| crystal | symmetry | theory | modulus of the magnesium nuclear quadrupole coupling e²Qq/h [MHz] | highest ν_NQR(Mg) [MHz] | zz component of the Ag electric-field-gradient tensor in its principal axis system [×10²¹ V/m²] | electric field gradient asymmetry η at the silver nucleus |
|---|---|---|---|---|---|---|
| CaMgAg | Pnma | r2SCAN meta-GGA | 2.30 | 0.689 | 5.18 | 0.92 |